the reaction Ru(C2H5)Cp(CO)* → Ru(C2H5)(CO)* + (Cp)* on Ru(10-11) was studied in r²SCAN+rVV10//rev-vdW-DF2 (remark: this method puts whole depositions too far uphill; a bond is so stretched that an adsorbate may be little more than its pieces), where its reaction energy at infinite separation of the adsorbed species equals -0.47 eV.
Within r²SCAN+rVV10, polar orthorhombic (Pca21) ZrO2 with Dy on 12.5% of the cation sites and compensating vacancies on 3.12% of the O sites (stress-free, one quasi-random Zr28Dy4O62 cell) (remark: a more distorted form of the stress-free polar phase is lower) is found to have a cell volume normalised by the number of cation sites of 34.78 Å³ and a mean anion polar displacement (fluorite reference) of 0.243 angstrom.
One HF molecule in hydrogenated amorphous carbon (a-C:H) with 36% H (modelled as C96H54) (at one cell's lowest site, centred 2.38 Å from the nearest atom of the undisturbed glass, closest contact H to C 2.12 Å) was studied in r²SCAN+rVV10 (remark: not checked against measurements; the glass is a bond-switching model), where its E_sol (vs. free gas, < 0 if bound) equals -0.60 eV and its change in zero-point energy on dissolution equals 0.05 eV.
Within r²SCAN ΔSCF on r²SCAN+rVV10 geometries, a C atom (in C5MoO5; bonded to O and Mo; one of 3 alike) of reacted Mo(CO)6 (split into C5MoO5 (on Mo and O) and CO (on Mo)) on O(2×1)/Mo(110) with threefold-hollow adsorption at θ_O = 0.5 (coverage 0.89 per nm²) (remark: its lab check passed, but had no case like this; other products may be lower) is found to have a C 1s binding energy (referenced to the Fermi level, calibrated to one measured line) of 285.98 eV.
the gas-phase reaction TiCl3(NHiPr) → TiHCl3 + HN=CMe2 was studied in CCSD(T)//PBE0-D3(BJ) (remark: not checked against measurements), where its reaction enthalpy at 298 K equals 220.2 kJ mol⁻¹.
The etch step *SnF + HCl(g) → *SnF-Cl + H (on 1 F) (HCl splitting its H-Cl bond) on surface-fluorinated rutile SnO2(110) with F coverages of 4.7 nm⁻² (terminal) and 4.7 nm⁻² (bridging) (1.29 nm² cell) was studied in HSE06-D3(BJ)//r²SCAN+rVV10 (remark: not checked against measurements; other bonds change too; sensitive to the slab's thickness; the product isn't quite the equation's), where its ΔE from the separated reactants to the product equals 0.31 eV.
Within r²SCAN-D4//ωB97X-D3(BJ), electron-attachment-induced PF3 loss from gas-phase Pt(PF3)2 giving Pt(PF3)⁻ (remark: not checked against measurements) is found to have a thermochemical threshold at 0 K of 0.62 eV.
YAlO3 in its perovskite form (stress-free, space group Pnma, pseudocubic axes a ≤ b ≤ c) was studied in PBEsol on r²SCAN+rVV10 geometries (remark: not checked against measurements), where its mean Z*aa(O) equals -2.23 e, its avg. O Born effective charge (BEC, bb component) equals -2.30 e and its avg. O Born effective charge (BEC, cc component) equals -2.30 e.
Within PBEsol ΔSCF on r²SCAN geometries, a C interstitial defect (C_i) in α-Al2O3 (charge +2, atom: C with 3 O at 1.42 to 1.51 Å and 1 Al at 1.98 Å, part of the defect) (remark: such values missed their lab check; metastable, as the same atoms form a lower defect; less sure, as charge may have moved towards the hole) is found to have a C 1s core-level shift with respect to C_Al in the +1 charge state of -2.21 eV.
A F-for-O substitution adjacent to a N-for-O substitution (F_O–N_O) in bixbyite In2O3 in Ia-3 (charge 0, C1 symmetry, atom: the defect's F, with 4 In and 2 O as neighbours) was studied in DFT (r2SCAN), where its highest single-atom vibrational wavenumber with all other atoms frozen equals 373 cm⁻¹, its ν̃_E (intermediate-stiffness axis, all other atoms fixed) equals 265 cm⁻¹ and its ν̃_E (softest axis, all other atoms fixed) equals 229 cm⁻¹.
ZrO2:(Ca,Nb) in the polar Pca2₁ phase, on 3.12% and 6.25% of cation sites respectively (stress-free, one quasi-random Zr29Nb2CaO64 cell) was studied in DFT (r2SCAN) (remark: not checked against measurements), where its mean high-frequency relative permittivity equals 5.09.
Within DFT (PBEsol), the band of the wag of PH2 bonded to Si (one mode per cell) at the reacting site after the step PH3(g) → PH2* + H* (at an adatom and the nearest rest atom (bare Si and bare Si)) on clean Si(111)-2×2 with adatoms (1.5 nm² cell) (remark: not checked against measurements; the product may have lower forms; rough, from few k-points) is found to have an in-plane IR intensity per cell (x + y) of 25 km/mol.
Within B3LYP-D4/C-PCM, the first intermediate in the aqueous cleavage of the Zn-O bond of Zn(OH)(H2O)2-OZn(OH)(H2O)2 (a cluster model of an oxide of In, Ga, Zn or Sn, such as IGZO or ITO) by H2PO4⁻ (3 further explicit waters, etchant at 1 mol/L, a path on which the metal first binds the new group; at this point: with the bond whole and a new group other than water on the metal) is found to have a Zn-O bond distance (bond to the leaving group) of 2.021 angstrom.
Within ωB97M-V//r²SCAN+rVV10 with a CCSD(T) cluster correction, the ligand transfer F* + Si(CH3)3(NMe2) → NMe2* + SiF(CH3)3, which hands NMe2 to a top Si atom (originally bonded to 3 O and 1 F) on α-cristobalite SiO2(101) slab with a surface concentration of 4.9 F atoms per nm² (1.63 nm² cell) (remark: not checked against measurements) is found to have a pre-reaction adsorption energy, negative for a bound state of -0.56 eV, a reaction energy from the separated reactants to the separated products of -0.40 eV, an energy of reaction from the isolated reactants to the adsorbed products, without desorption of -0.84 eV and a desorption energy of the product molecule of 0.44 eV.
Within RPBE ΔSCF on r²SCAN+rVV10 geometries, a surface Ti atom (bonded to 8 Si, and to Cl of the adsorbate; 0.1 Å above the adsorbate-free surface's top heavy atom; one of 3 alike) beside intact adsorbed BCl3 on TiSi2(001) (Strukturbericht C54, clean surface) (coverage 0.64 per nm²) (remark: its lab check passed, but had no case like this; the thin slab distorts; the surface is metastable, as it has a lower form) is found to have a Ti 2p3/2 binding energy shift relative to the substrate peak of 0.61 eV.
Within scalar-relativistic r²SCAN, the Be + Br system (two neutral atoms in free space) (lowest electronic state found, spin-unrestricted) is found to have a N↑ − N↓ at 1.4 Å separation of 1, a N↑ − N↓ at 1.5 Å separation of 1 and a N↑ − N↓ at 1.6 Å separation of 1.
Within HSE06 (relaxed in HSE06), oxygen vacancy occupied by one hydrogen atom in amorphous InGaZnO4 (quench rate 3 K/ps) (22 sampled sites that can trap electrons, Fermi level at the conduction band minimum) (remark: a learned potential made the glass; not checked against measurements) is found to have a fraction of sites for which q = +1 is the stable charge state of 100 %.
an isolated pair of neutral Zn and Sr atoms (lowest electronic state found, the interaction energy over the bare nuclei's repulsion) was studied in scalar-relativistic r²SCAN (remark: not checked against measurements), where its Coulomb screening function at an internuclear distance of 0.25 Å equals 0.176, its Coulomb screening function at an internuclear distance of 0.3 Å equals 0.136, its Coulomb screening function at an internuclear distance of 0.35 Å equals 0.106, its Coulomb screening function at an internuclear distance of 0.4 Å equals 0.0847, its Coulomb screening function at an internuclear distance of 0.45 Å equals 0.0680 and its Coulomb screening function at an internuclear distance of 0.5 Å equals 0.0552.
Interstitial Ta in α-SnO in P4/nmm was studied in DD-RSH-CAM (remark: an unsure finite-size correction; a lower state may be missing; spin-orbit coupling matters here, and is left out; less sure for a partly filled d or f shell; a charge may not be stable; the host's gap may be too wide; this method missed its lab check), where its ε(2+/3+) − Ev equals 0.15 eV, its Ec − ε(2+/3+) equals 0.35 eV, its ε(1+/2+) − Ev equals 0.28 eV, its Ec − ε(1+/2+) equals 0.22 eV, its ε(0/1+) − Ev equals 0.32 eV and its Ec − ε(0/1+) equals 0.18 eV.
gaseous Me2S2 (name: dimethyl disulfide) was studied in r²SCAN-D4//ωB97X-D3(BJ) (remark: this method's mean absolute error is over its lab check's limit), where its vertical ionization potential equals 8.66 eV and its AEA equals 0.26 eV.
Si2H6 adsorbed on Si-terminated ZrSi2(021) (axes c < a < b) was studied in detailed balance with unit sticking on rev-vdW-DF2 (remark: this method missed its lab check on binding energies; a pose with a barely broken bond is lower; some starts fell apart, so it may be short-lived), where its log10 of the rate constant for desorption in s⁻¹ at 200 °C equals 10.9, its log10 of the rate constant for desorption in s⁻¹ at 300 °C equals 11.8 and its log10 of the rate constant for desorption in s⁻¹ at 400 °C equals 12.4.
the reaction (MeCp)* → cyclo[C(CH2)CHCHCHCH]* + H* on Sc/Si-terminated ScSi(010) (axes c < a < b) was studied in RPBE//rev-vdW-DF2 (remark: not checked against measurements), where its reaction energy at infinite separation of the adsorbed species equals 0.07 eV.
Reacted SiHMe3 (split into C3H9Si (on N) and H (on Ta)) on bare cubic TaN(100), distorted (coverage 0.65 per nm²) was studied in r²SCAN on r²SCAN+rVV10 geometries (remark: the thin slab distorts; the surface is metastable, as it has a lower form; other products may be lower), where its Φ (with adsorbate) equals 3.06 eV.
the 8-cation-layer unsupported (100) slab of anatase TiO2 (space group I41/amd) (at -2% biaxial strain, bare) was studied in r²SCAN+rVV10 (remark: the same calculation in HSE06 missed its lab check; the k-mesh can miss a band edge), where its ionization energy from the bulk VBM averaged over both surfaces equals 7.38 eV.